Calculated properties

the reaction MoBr4* → MoBr3* + Br* on Mo(110) precovered with 8.0 N per nm² (1.12 nm² cell) was studied in r2SCAN+rVV10//rev-vdW-DF2 (remark: the same calculation in rev-vdW-DF2 missed its lab check on clean surfaces' barriers; the saddle has no imaginary mode on a rigid slab; the layer rearranges into a higher form than its reference, and a lower one may exist), where its transition-state energy referenced to the vapor-phase reactant equals -3.00 eV.
the reaction Ru(EtCp)2* → Ru(EtCp)* + (EtCp)* on Ru(10-15) precovered with 1.2 (EtCp) per nm² (1.69 nm² cell) was studied in r2SCAN+rVV10//rev-vdW-DF2 (remark: the same calculation in rev-vdW-DF2 missed its lab check on clean surfaces' barriers), where its transition-state energy referenced to the vapor-phase reactant equals -2.61 eV and its change in transition-state energy from the clean surface, with both energies relative to the gas equals 0.96 eV.